Relaxed structures from a DFT study of the reaction N-H* + SiMe4 → N-SiMe3* + CH4 (first ligand exchange) on β-Si3N4(0001) with 6.0 NH2 and 6.0 NH per nm²

They can include metastable forms, forms that only their symmetry keeps from distorting, and reference structures, such as a clean host or a free molecule. Many lattices were held, and may come from another functional. Learned potentials proposed many of the starting structures, and made any amorphous part.

A slab (4 C, 57 H, 69 N and 46 Si atoms), relaxed in r2SCAN+rVV10 with the first 60 atoms held:
176
Lattice="13.1581 0 0 -6.5791 11.3953 0 0 0 27.5" pbc="T T F"
H 10.907 0.976 6
H 6.859 1.361 6
H 1.971 1.461 6
H 4.328 4.775 6
H 0.28 5.159 6
H 8.55 5.26 6
H -2.251 8.573 6
H 6.859 8.958 6
H 1.971 9.058 6
H 4.546 1.866 6.36
H -0.657 2.727 6.36
H 9.268 3.005 6.359
H -2.033 5.664 6.36
H 5.922 6.525 6.36
H 2.69 6.803 6.359
H 4.546 9.463 6.36
H -0.657 10.323 6.36
H -3.89 10.602 6.359
N 8.772 0 7.197
Si 10.487 0.212 7.197
Si 7.731 1.378 7.197
Si 1.52 2.207 7.197
N -0.203 2.392 7.197
N 4.609 2.426 7.197
N 8.752 2.779 7.197
N 2.193 3.798 7.197
Si 3.908 4.011 7.197
Si 1.152 5.177 7.197
Si 8.099 6.006 7.197
N -1.97 6.225 7.197
N 6.376 6.19 7.197
N 2.173 6.577 7.197
N -4.386 7.597 7.197
Si -2.672 7.809 7.197
Si 7.731 8.975 7.197
Si 1.52 9.804 7.197
N -0.203 9.989 7.197
N 4.609 10.023 7.197
N -4.406 10.375 7.197
N 4.386 0 8.649
N 10.985 1.02 8.649
N 1.97 1.372 8.649
N 6.782 1.406 8.649
Si 5.059 1.591 8.649
Si -1.152 2.42 8.649
Si 9.251 3.586 8.649
N -2.193 3.798 8.649
N 4.406 4.818 8.649
N 0.203 5.205 8.649
N 8.549 5.171 8.649
Si -1.52 5.39 8.649
Si 5.427 6.218 8.649
Si 2.672 7.384 8.649
N 4.386 7.597 8.649
N -2.173 8.617 8.649
N 1.97 8.969 8.649
N 6.782 9.003 8.649
Si 5.059 9.188 8.649
Si -1.152 10.017 8.649
Si -3.908 11.183 8.649
N 8.772 0 10.132
Si 10.494 0.2 10.102
Si 7.738 1.39 10.102
Si 1.505 2.208 10.102
N -0.22 2.391 10.095
N 4.617 2.413 10.094
N 8.76 2.792 10.095
N 2.192 3.798 10.132
Si 3.913 3.998 10.101
Si 1.158 5.189 10.102
Si 8.085 6.006 10.102
N -1.962 6.211 10.095
N 6.36 6.19 10.094
N 2.181 6.59 10.094
N -4.386 7.597 10.132
Si -2.665 7.797 10.102
Si 7.738 8.988 10.101
Si 1.506 9.805 10.101
N -0.219 9.989 10.094
N 4.618 10.01 10.094
N -4.399 10.389 10.094
N 4.386 0 11.645
N 10.992 1.001 11.558
N 1.951 1.376 11.556
N 6.795 1.42 11.556
Si 5.076 1.586 11.555
Si -1.163 2.408 11.557
Si 9.246 3.602 11.557
N -2.193 3.798 11.647
N 4.412 4.8 11.555
N 0.215 5.219 11.557
N 8.53 5.174 11.557
Si -1.505 5.385 11.556
Si 5.416 6.206 11.555
Si 2.667 7.4 11.554
N 4.386 7.597 11.646
N -2.168 8.599 11.556
N 1.951 8.972 11.555
N 6.795 9.018 11.555
Si 5.075 9.184 11.555
Si -1.164 10.005 11.555
Si -3.912 11.199 11.555
N -0.158 2.423 12.939
N 4.56 2.449 12.936
N 8.756 2.723 12.938
N -2.019 6.249 12.938
N 6.421 6.223 12.936
N 2.179 6.522 12.936
N -0.16 10.019 12.936
N 4.558 10.045 12.936
N -4.401 10.323 12.937
Si 10.476 0.225 13.02
Si 7.724 1.363 13.019
Si 1.536 2.21 13.018
Si 3.898 4.022 13.016
Si 1.146 5.162 13.019
Si 8.115 6.008 13.02
Si -2.682 7.823 13.018
Si 7.726 8.962 13.016
Si 1.534 9.807 13.016
N 2.194 3.799 13.181
N -4.387 7.598 13.181
N 2.192 11.394 13.182
H 4.137 1.816 13.617
H 9.514 2.676 13.621
H -0.495 3.105 13.62
H -2.44 5.617 13.621
H 2.942 6.473 13.613
H 6.082 6.909 13.612
H 4.135 9.408 13.613
H -3.642 10.274 13.618
H -0.497 10.701 13.617
N 10.92 1.122 14.429
N 6.721 1.294 14.424
N 2.099 1.378 14.425
N 4.35 4.922 14.422
N 0.148 5.098 14.428
N 8.67 5.177 14.429
N -2.242 8.725 14.425
N 6.72 8.901 14.421
N 2.087 8.965 14.422
H 11.902 1.335 14.547
H 5.338 5.108 14.542
H -0.526 5.843 14.55
H 1.756 8.016 14.544
H 6.065 9.662 14.547
H 1.789 0.424 14.554
H 6.05 2.039 14.552
H 8.361 4.221 14.553
H -1.26 8.933 14.555
H 10.514 0.772 15.288
H 7.218 1.089 15.282
H 2.026 1.911 15.281
H 3.932 4.589 15.281
H 0.654 4.916 15.286
H 8.576 5.707 15.287
H -2.668 8.394 15.281
H 7.215 8.697 15.28
H 2.01 9.494 15.281
H 2.901 6.638 16.135
H 5.978 6.759 16.131
H 4.305 9.381 16.111
C 2.886 6.705 17.227
C 5.942 6.734 17.224
C 4.384 9.371 17.203
H 5.964 5.686 17.541
H 1.965 7.217 17.524
H 5.292 9.914 17.483
H 2.841 5.686 17.627
H 6.852 7.213 17.604
H 3.53 9.926 17.608
Si 4.406 7.611 17.841
C 4.407 7.634 19.714
H 4.424 6.62 20.126
H 3.516 8.134 20.106
H 5.282 8.163 20.106

A slab (3 C, 53 H, 69 N and 46 Si atoms), relaxed in r2SCAN+rVV10 with the first 60 atoms held:
171
Lattice="13.1581 0 0 -6.5791 11.3953 0 0 0 27.5" pbc="T T F"
H 10.907 0.976 6
H 6.859 1.361 6
H 1.971 1.461 6
H 4.328 4.775 6
H 0.28 5.159 6
H 8.55 5.26 6
H -2.251 8.573 6
H 6.859 8.958 6
H 1.971 9.058 6
H 4.546 1.866 6.36
H -0.657 2.727 6.36
H 9.269 3.005 6.359
H -2.033 5.664 6.36
H 5.922 6.525 6.36
H 2.689 6.803 6.359
H 4.546 9.463 6.36
H -0.657 10.323 6.36
H -3.89 10.602 6.359
N 8.772 0 7.197
Si 10.487 0.212 7.197
Si 7.731 1.379 7.197
Si 1.52 2.207 7.197
N -0.203 2.392 7.197
N 4.609 2.426 7.197
N 8.752 2.779 7.197
N 2.193 3.798 7.197
Si 3.908 4.011 7.197
Si 1.152 5.177 7.197
Si 8.099 6.006 7.197
N -1.97 6.225 7.197
N 6.376 6.191 7.197
N 2.173 6.577 7.197
N -4.386 7.597 7.197
Si -2.672 7.809 7.197
Si 7.731 8.975 7.197
Si 1.52 9.804 7.197
N -0.203 9.989 7.197
N 4.609 10.023 7.197
N -4.406 10.375 7.197
N 4.386 0 8.649
N 10.985 1.02 8.649
N 1.97 1.372 8.649
N 6.783 1.406 8.649
Si 5.059 1.591 8.649
Si -1.152 2.42 8.649
Si 9.251 3.586 8.649
N -2.193 3.799 8.649
N 4.406 4.818 8.649
N 0.203 5.205 8.649
N 8.549 5.171 8.649
Si -1.52 5.389 8.649
Si 5.427 6.218 8.649
Si 2.672 7.384 8.649
N 4.386 7.597 8.649
N -2.173 8.617 8.649
N 1.97 8.969 8.649
N 6.782 9.003 8.649
Si 5.059 9.188 8.649
Si -1.152 10.017 8.649
Si -3.908 11.183 8.649
Si 10.492 0.199 10.103
Si 7.739 1.389 10.101
Si 1.504 2.207 10.102
N -0.22 2.389 10.095
N 4.617 2.414 10.092
N 8.761 2.79 10.092
N 2.193 3.798 10.132
Si 3.914 3.998 10.1
Si 1.159 5.189 10.1
Si 8.086 6.006 10.101
N -1.962 6.211 10.093
N 6.361 6.191 10.094
N 2.181 6.591 10.093
N -4.385 7.597 10.133
Si -2.664 7.798 10.102
Si 7.738 8.987 10.101
Si 1.505 9.801 10.108
N -0.219 9.989 10.093
N 4.618 10.009 10.095
N -4.399 10.389 10.093
N 2.193 11.392 10.137
N 4.384 0.002 11.639
N 10.989 0.997 11.56
N 1.948 1.373 11.555
N 6.795 1.423 11.553
Si 5.076 1.587 11.552
Si -1.165 2.404 11.557
Si 9.246 3.599 11.554
N 10.965 3.796 11.645
N 4.413 4.801 11.554
N 0.214 5.219 11.553
N 8.532 5.173 11.554
Si -1.506 5.383 11.554
Si 5.419 6.206 11.555
Si 2.669 7.401 11.552
N 4.388 7.598 11.649
N -2.163 8.599 11.556
N 1.941 8.969 11.569
N 6.796 9.019 11.556
Si 5.076 9.185 11.557
Si -1.164 10.01 11.553
Si -3.912 11.198 11.553
N -0.159 2.418 12.938
N 4.554 2.449 12.931
N 8.756 2.722 12.933
N -2.017 6.247 12.935
N 6.425 6.221 12.936
N 2.199 6.495 12.931
N -0.165 10.042 12.934
N 4.555 10.049 12.94
N -4.398 10.32 12.936
Si 10.469 0.229 13.026
Si 7.718 1.367 13.021
Si 1.535 2.202 13.019
Si 3.895 4.019 13.011
Si 1.141 5.148 13.013
Si 8.121 6.006 13.017
Si -2.675 7.823 13.018
Si 7.732 8.958 13.015
Si 1.525 9.811 13.042
N 8.766 0.002 13.204
N 2.192 3.791 13.18
N -4.38 7.595 13.179
H 4.134 1.814 13.612
H 9.515 2.676 13.615
H -0.496 3.099 13.62
H -2.438 5.615 13.617
H 2.99 6.383 13.571
H 6.094 6.911 13.612
H 4.161 9.408 13.627
H -3.638 10.273 13.616
H -0.51 10.723 13.612
H 1.846 7.894 14.156
N 10.914 1.137 14.425
N 6.696 1.323 14.407
N 2.099 1.371 14.424
N 4.336 4.932 14.416
N 0.136 5.089 14.415
N 8.681 5.172 14.422
N -2.226 8.722 14.424
N 1.973 8.881 14.411
N 6.728 8.884 14.418
H 6.03 2.075 14.517
H 5.318 5.145 14.533
H -0.529 5.842 14.532
H -1.243 8.93 14.543
H 1.792 0.417 14.556
H 11.891 1.348 14.569
H 8.372 4.218 14.553
H 6.064 9.634 14.557
H 10.454 0.862 15.282
H 7.145 1.081 15.278
H 2.031 1.905 15.281
H 3.925 4.592 15.276
H 0.637 4.911 15.276
H 8.621 5.704 15.28
H -2.643 8.392 15.285
H 7.216 8.665 15.276
Si 2.2 9.056 16.107
H 4.582 8.361 16.181
H 4.456 10.121 16.155
H 8.387 0.079 16.511
H 2.07 6.619 16.493
H 0.268 10.592 16.505
C 4.009 9.21 16.567
H 0.476 7.357 16.69
C 1.316 10.545 16.817
C 1.542 7.49 16.897
H 4.138 9.243 17.655
H 1.343 10.514 17.911
H 1.682 7.492 17.982

A slab (3 C, 53 H, 69 N and 46 Si atoms), relaxed in r2SCAN+rVV10 with the first 60 atoms held:
171
Lattice="13.1581 0 0 -6.5791 11.3953 0 0 0 27.5" pbc="T T F"
H 10.907 0.976 6
H 6.859 1.361 6
H 1.971 1.461 6
H 4.328 4.775 6
H 0.28 5.159 6
H 8.55 5.26 6
H -2.251 8.573 6
H 6.859 8.958 6
H 1.971 9.058 6
H 4.546 1.866 6.36
H -0.657 2.727 6.36
H 9.269 3.005 6.359
H -2.033 5.664 6.36
H 5.922 6.525 6.36
H 2.689 6.803 6.359
H 4.546 9.463 6.36
H -0.657 10.323 6.36
H -3.89 10.602 6.359
N 8.772 0 7.197
Si 10.487 0.212 7.197
Si 7.731 1.379 7.197
Si 1.52 2.207 7.197
N -0.203 2.392 7.197
N 4.609 2.426 7.197
N 8.752 2.779 7.197
N 2.193 3.798 7.197
Si 3.908 4.011 7.197
Si 1.152 5.177 7.197
Si 8.099 6.006 7.197
N -1.97 6.225 7.197
N 6.376 6.191 7.197
N 2.173 6.577 7.197
N -4.386 7.597 7.197
Si -2.672 7.809 7.197
Si 7.731 8.975 7.197
Si 1.52 9.804 7.197
N -0.203 9.989 7.197
N 4.609 10.023 7.197
N -4.406 10.375 7.197
N 4.386 0 8.649
N 10.985 1.02 8.649
N 1.97 1.372 8.649
N 6.783 1.406 8.649
Si 5.059 1.591 8.649
Si -1.152 2.42 8.649
Si 9.251 3.586 8.649
N -2.193 3.799 8.649
N 4.406 4.818 8.649
N 0.203 5.205 8.649
N 8.549 5.171 8.649
Si -1.52 5.389 8.649
Si 5.427 6.218 8.649
Si 2.672 7.384 8.649
N 4.386 7.597 8.649
N -2.173 8.617 8.649
N 1.97 8.969 8.649
N 6.782 9.003 8.649
Si 5.059 9.188 8.649
Si -1.152 10.017 8.649
Si -3.908 11.183 8.649
Si 10.493 0.2 10.101
Si 7.739 1.388 10.103
Si 1.506 2.208 10.101
N -0.218 2.392 10.092
N 4.618 2.413 10.094
N 8.761 2.791 10.094
N 2.193 3.799 10.133
Si 3.915 3.998 10.101
Si 1.159 5.189 10.101
Si 8.086 6.007 10.101
N -1.962 6.212 10.094
N 6.361 6.19 10.093
N 2.182 6.591 10.092
N -4.386 7.597 10.132
Si -2.664 7.798 10.102
Si 7.738 8.987 10.102
Si 1.505 9.801 10.107
N -0.219 9.989 10.094
N 4.616 10.009 10.095
N -4.4 10.389 10.093
N 2.193 11.393 10.136
Si 2.671 7.401 11.55
N 4.384 0.001 11.642
N 10.994 1 11.553
N 1.952 1.375 11.553
N 6.796 1.42 11.557
Si 5.077 1.585 11.554
Si -1.163 2.409 11.552
Si 9.246 3.601 11.555
N -2.193 3.799 11.645
N 4.416 4.798 11.555
N 0.216 5.224 11.555
N 8.53 5.174 11.555
Si -1.506 5.386 11.556
Si 5.419 6.205 11.554
N 4.388 7.597 11.646
N -2.165 8.6 11.555
N 1.943 8.969 11.568
N 6.793 9.02 11.556
Si 5.074 9.185 11.556
Si -1.163 10.008 11.555
Si -3.912 11.198 11.554
N -0.149 2.436 12.927
N 4.566 2.446 12.939
N 8.755 2.725 12.937
N 6.423 6.221 12.936
N -2.019 6.252 12.937
N 2.206 6.497 12.931
N -0.162 10.041 12.936
N 4.552 10.048 12.939
N -4.403 10.321 12.936
Si 10.476 0.233 13.02
Si 7.723 1.364 13.023
Si 1.541 2.207 13.016
Si 3.905 4.017 13.016
Si 1.148 5.151 13.013
Si 8.117 6.007 13.018
Si -2.684 7.825 13.016
Si 7.724 8.96 13.017
Si 1.529 9.812 13.039
N 8.773 0.002 13.198
N 2.2 3.794 13.182
N 8.77 7.597 13.179
H 4.143 1.813 13.619
H 9.52 2.669 13.613
H -0.486 3.121 13.604
H -2.442 5.619 13.618
H 3.002 6.38 13.565
H 6.086 6.905 13.616
H 4.14 9.412 13.621
H -3.64 10.267 13.613
H -0.506 10.722 13.614
H 1.887 7.895 14.134
N 10.943 1.166 14.391
N 6.722 1.298 14.43
N 2.097 1.371 14.421
N 4.342 4.932 14.415
N 0.145 5.096 14.417
N 8.679 5.175 14.423
N -2.243 8.736 14.413
N 1.998 8.882 14.405
N 6.717 8.895 14.423
H 1.793 0.415 14.545
H 11.924 1.397 14.473
H -0.525 5.842 14.545
H -1.264 8.958 14.534
H 6.058 9.654 14.544
H 6.054 2.045 14.563
H 8.378 4.218 14.55
H 5.321 5.144 14.552
H 10.558 0.86 15.272
H 7.219 1.087 15.286
H 2.03 1.899 15.281
H 3.896 4.643 15.276
H 0.629 4.874 15.277
H 8.609 5.705 15.282
H -2.66 8.423 15.279
H 7.218 8.705 15.282
Si 1.974 9.026 16.119
H 4.037 10.408 16.341
H 9.155 0.021 16.444
H 3.69 7.257 16.404
H -0.245 10.142 16.38
H 2.062 6.577 16.469
H -0.377 8.398 16.639
C 3.015 10.455 16.729
C 2.678 7.426 16.788
C 0.255 9.273 16.824
H 3.07 10.435 17.822
H 2.717 7.42 17.881
H 0.292 9.43 17.908

A slab (3 C, 53 H, 69 N and 46 Si atoms), relaxed in r2SCAN+rVV10 with the first 60 atoms held:
171
Lattice="13.1581 0 0 -6.5791 11.3953 0 0 0 27.5" pbc="T T F"
H 10.907 0.976 6
H 6.859 1.361 6
H 1.971 1.461 6
H 4.328 4.775 6
H 0.28 5.159 6
H 8.55 5.26 6
H -2.251 8.573 6
H 6.859 8.958 6
H 1.971 9.058 6
H 4.546 1.866 6.36
H -0.657 2.727 6.36
H 9.268 3.005 6.359
H -2.033 5.664 6.36
H 5.922 6.525 6.36
H 2.69 6.803 6.359
H 4.546 9.463 6.36
H -0.657 10.323 6.36
H -3.89 10.602 6.359
N 8.772 0 7.197
Si 10.487 0.212 7.197
Si 7.731 1.378 7.197
Si 1.52 2.207 7.197
N -0.203 2.392 7.197
N 4.609 2.426 7.197
N 8.752 2.779 7.197
N 2.193 3.798 7.197
Si 3.908 4.011 7.197
Si 1.152 5.177 7.197
Si 8.099 6.006 7.197
N -1.97 6.225 7.197
N 6.376 6.19 7.197
N 2.173 6.577 7.197
N -4.386 7.597 7.197
Si -2.672 7.809 7.197
Si 7.731 8.975 7.197
Si 1.52 9.804 7.197
N -0.203 9.989 7.197
N 4.609 10.023 7.197
N -4.406 10.375 7.197
N 4.386 0 8.649
N 10.985 1.02 8.649
N 1.97 1.372 8.649
N 6.782 1.406 8.649
Si 5.059 1.591 8.649
Si -1.152 2.42 8.649
Si 9.251 3.586 8.649
N -2.193 3.798 8.649
N 4.406 4.818 8.649
N 0.203 5.205 8.649
N 8.549 5.171 8.649
Si -1.52 5.39 8.649
Si 5.427 6.218 8.649
Si 2.672 7.384 8.649
N 4.386 7.597 8.649
N -2.173 8.617 8.649
N 1.97 8.969 8.649
N 6.782 9.003 8.649
Si 5.059 9.188 8.649
Si -1.152 10.017 8.649
Si -3.908 11.183 8.649
Si 10.492 0.2 10.103
Si 7.738 1.389 10.102
Si 1.504 2.207 10.102
N -0.22 2.389 10.095
N 4.617 2.414 10.093
N 8.761 2.79 10.093
N 2.192 3.798 10.132
Si 3.914 3.998 10.101
Si 1.159 5.189 10.101
Si 8.086 6.007 10.101
N -1.962 6.211 10.094
N 6.361 6.191 10.094
N 2.182 6.591 10.093
N -4.385 7.597 10.132
Si -2.664 7.798 10.102
Si 7.738 8.987 10.101
Si 1.504 9.801 10.107
N -0.219 9.989 10.093
N 4.617 10.009 10.096
N -4.399 10.389 10.093
N 2.193 11.392 10.137
N 4.384 0.002 11.639
N 10.989 0.998 11.559
N 1.948 1.373 11.555
N 6.795 1.424 11.554
Si 5.076 1.586 11.552
Si -1.165 2.405 11.557
Si 9.246 3.6 11.554
N 10.965 3.796 11.645
N 4.413 4.801 11.555
N 0.214 5.219 11.554
N 8.531 5.173 11.554
Si -1.507 5.383 11.554
Si 5.419 6.207 11.555
Si 2.669 7.401 11.552
N 4.388 7.598 11.65
N -2.163 8.599 11.556
N 1.941 8.97 11.569
N 6.796 9.019 11.556
Si 5.077 9.186 11.557
Si -1.163 10.009 11.554
Si -3.911 11.198 11.553
N -0.159 2.419 12.938
N 4.552 2.447 12.931
N 8.756 2.723 12.934
N -2.018 6.247 12.936
N 6.425 6.222 12.937
N 2.199 6.495 12.931
N -0.164 10.042 12.935
N 4.555 10.049 12.94
N -4.397 10.32 12.936
Si 10.47 0.23 13.025
Si 7.718 1.367 13.022
Si 1.534 2.202 13.019
Si 3.895 4.019 13.012
Si 1.141 5.148 13.014
Si 8.12 6.006 13.017
Si -2.675 7.822 13.019
Si 7.733 8.958 13.015
Si 1.526 9.812 13.041
N 8.767 0.003 13.203
N 2.192 3.791 13.18
N -4.38 7.595 13.179
H 4.129 1.812 13.61
H 9.517 2.674 13.614
H -0.496 3.101 13.62
H -2.441 5.614 13.617
H 2.99 6.384 13.572
H 6.095 6.914 13.611
H 4.157 9.409 13.625
H -3.636 10.272 13.616
H -0.508 10.725 13.611
H 1.846 7.896 14.159
N 10.913 1.139 14.424
N 6.696 1.324 14.407
N 2.098 1.37 14.424
N 4.338 4.929 14.417
N 0.137 5.092 14.416
N 8.678 5.172 14.423
N -2.225 8.72 14.425
N 1.979 8.883 14.409
N 6.728 8.887 14.417
H 6.025 2.072 14.513
H 5.32 5.145 14.529
H -0.531 5.843 14.53
H -1.241 8.931 14.54
H 6.061 9.635 14.548
H 1.79 0.416 14.554
H 11.891 1.35 14.57
H 8.37 4.217 14.55
H 10.45 0.869 15.281
H 7.143 1.086 15.281
H 2.03 1.903 15.282
H 3.936 4.581 15.278
H 0.639 4.919 15.278
H 8.61 5.702 15.281
H -2.635 8.383 15.286
H 7.217 8.679 15.278
Si 2.227 9.066 16.1
H 4.471 10.162 16.117
H 4.619 8.404 16.16
H 8.393 0.083 16.504
H 2.137 6.627 16.479
C 4.038 9.25 16.542
H 0.281 10.584 16.509
H 0.537 7.343 16.71
C 1.331 10.546 16.815
C 1.605 7.489 16.898
H 4.175 9.295 17.628
H 1.365 10.518 17.909
H 1.766 7.487 17.98

A slab (3 C, 53 H, 69 N and 46 Si atoms), relaxed in r2SCAN+rVV10 with the first 60 atoms held:
171
Lattice="13.1581 0 0 -6.5791 11.3953 0 0 0 27.5" pbc="T T F"
H 10.907 0.976 6
H 6.859 1.361 6
H 1.971 1.461 6
H 4.328 4.775 6
H 0.28 5.159 6
H 8.55 5.26 6
H -2.251 8.573 6
H 6.859 8.958 6
H 1.971 9.058 6
H 4.546 1.866 6.36
H -0.657 2.727 6.36
H 9.269 3.005 6.359
H -2.033 5.664 6.36
H 5.922 6.525 6.36
H 2.689 6.803 6.359
H 4.546 9.463 6.36
H -0.657 10.323 6.36
H -3.89 10.602 6.359
N 8.772 0 7.197
Si 10.487 0.212 7.197
Si 7.731 1.379 7.197
Si 1.52 2.207 7.197
N -0.203 2.392 7.197
N 4.609 2.426 7.197
N 8.752 2.779 7.197
N 2.193 3.798 7.197
Si 3.908 4.011 7.197
Si 1.152 5.177 7.197
Si 8.099 6.006 7.197
N -1.97 6.225 7.197
N 6.376 6.191 7.197
N 2.173 6.577 7.197
N -4.386 7.597 7.197
Si -2.672 7.809 7.197
Si 7.731 8.975 7.197
Si 1.52 9.804 7.197
N -0.203 9.989 7.197
N 4.609 10.023 7.197
N -4.406 10.375 7.197
N 4.386 0 8.649
N 10.985 1.02 8.649
N 1.97 1.372 8.649
N 6.783 1.406 8.649
Si 5.059 1.591 8.649
Si -1.152 2.42 8.649
Si 9.251 3.586 8.649
N -2.193 3.799 8.649
N 4.406 4.818 8.649
N 0.203 5.205 8.649
N 8.549 5.171 8.649
Si -1.52 5.389 8.649
Si 5.427 6.218 8.649
Si 2.672 7.384 8.649
N 4.386 7.597 8.649
N -2.173 8.617 8.649
N 1.97 8.969 8.649
N 6.782 9.003 8.649
Si 5.059 9.188 8.649
Si -1.152 10.017 8.649
Si -3.908 11.183 8.649
Si 10.493 0.2 10.101
Si 7.739 1.388 10.102
Si 1.506 2.208 10.101
N -0.219 2.392 10.092
N 4.618 2.412 10.094
N 8.761 2.79 10.093
N 2.193 3.799 10.133
Si 3.915 3.997 10.101
Si 1.159 5.189 10.101
Si 8.086 6.007 10.101
N -1.962 6.212 10.094
N 6.361 6.191 10.093
N 2.182 6.59 10.092
N -4.386 7.597 10.132
Si -2.664 7.798 10.101
Si 7.738 8.987 10.102
Si 1.505 9.801 10.107
N -0.219 9.989 10.094
N 4.616 10.009 10.094
N -4.4 10.389 10.093
N 2.193 11.392 10.136
Si 2.671 7.401 11.549
N 4.384 0.001 11.642
N 10.994 1 11.553
N 1.952 1.375 11.554
N 6.796 1.42 11.557
Si 5.077 1.585 11.554
Si -1.163 2.409 11.553
Si 9.246 3.601 11.555
N -2.193 3.799 11.645
N 4.416 4.798 11.555
N 0.216 5.224 11.555
N 8.53 5.173 11.555
Si -1.506 5.386 11.556
Si 5.418 6.205 11.554
N 4.388 7.597 11.645
N -2.166 8.6 11.554
N 1.943 8.968 11.568
N 6.793 9.02 11.556
Si 5.074 9.185 11.556
Si -1.164 10.008 11.555
Si -3.913 11.198 11.554
N -0.15 2.436 12.927
N 4.566 2.446 12.938
N 8.756 2.724 12.937
N 6.422 6.221 12.936
N -2.02 6.252 12.936
N 2.208 6.497 12.931
N -0.162 10.04 12.936
N 4.551 10.047 12.938
N -4.404 10.322 12.937
Si 10.476 0.232 13.02
Si 7.723 1.364 13.023
Si 1.541 2.207 13.016
Si 3.905 4.018 13.016
Si 1.149 5.152 13.013
Si 8.117 6.007 13.018
Si -2.685 7.825 13.015
Si 7.723 8.961 13.017
Si 1.529 9.812 13.039
N 8.773 0.002 13.197
N 2.2 3.795 13.182
N 8.769 7.597 13.178
H 4.143 1.813 13.619
H 9.52 2.669 13.613
H -0.486 3.123 13.604
H -2.443 5.619 13.617
H 3.004 6.379 13.565
H 6.086 6.904 13.616
H 4.141 9.411 13.622
H -3.64 10.267 13.614
H -0.506 10.722 13.613
H 1.889 7.895 14.132
N 10.944 1.163 14.392
N 6.722 1.298 14.43
N 2.098 1.373 14.421
N 4.343 4.932 14.415
N 0.146 5.099 14.417
N 8.679 5.175 14.423
N -2.245 8.736 14.411
N 1.997 8.881 14.406
N 6.716 8.894 14.423
H 1.794 0.416 14.546
H 11.926 1.395 14.47
H -0.526 5.845 14.542
H -1.265 8.956 14.532
H 6.059 9.655 14.547
H 6.054 2.046 14.564
H 8.379 4.217 14.551
H 5.323 5.143 14.55
H 10.563 0.855 15.274
H 7.217 1.084 15.286
H 2.028 1.901 15.281
H 3.899 4.64 15.276
H 0.629 4.882 15.278
H 8.613 5.705 15.282
H -2.66 8.421 15.278
H 7.218 8.7 15.281
Si 1.96 9.024 16.12
H 9.107 0.033 16.398
H 3.718 7.298 16.42
H -0.286 10.086 16.383
H 3.997 10.43 16.384
H 2.108 6.578 16.47
H -0.38 8.335 16.613
C 2.961 10.48 16.731
C 2.699 7.442 16.794
C 0.23 9.222 16.816
H 2.974 10.494 17.825
H 2.728 7.436 17.888
H 0.257 9.362 17.902
